Computed values

Task: estimate the r²SCAN+rVV10 result for a surface Ir atom (bonded to 9 Ir, and to Cl of the adsorbate; 1.2 Å below the adsorbate-free surface's top heavy atom; one of 2 alike) beside intact adsorbed HfCl4 on (2×2)-O_fcc/Ir(111) at θ_O = 0.25 (adsorption density 0.98 nm⁻²).
Answer: shortest bond length Ir-Ir 2.70 Å, longest bond length Ir-Ir 2.74 Å and bond length Ir-Cl (to the adsorbate) 2.44 Å